Computed values

- CrFe2Al (space group F-43m, No. 216): SevenNet-0 (machine-learned potential) bulk modulus 129 GPa
- EuLi4P3 (space group P4/mmm, No. 123): r²SCAN bulk modulus 46 GPa
- Ta3CrW2C3 (space group P3m1, No. 156): GGA-PBEsol bulk modulus 286 GPa
- FePd8Cu2 (space group C2/m, No. 12): GGA-PBEsol bulk modulus 195 GPa
- PtNi3Ge2 (space group P3m1, No. 156): PET-OMat-S (machine-learned potential) bulk modulus 159 GPa
- CaLi (space group Pm-3m, No. 221): r²SCAN bulk modulus 17 GPa
- Sc5Ag4Sn (space group P4/mmm, No. 123): MACE-MPA-0 (machine-learned potential) bulk modulus 64 GPa
- Nb6FeRu (space group Pm-3, No. 200): GGA-PBEsol bulk modulus 218 GPa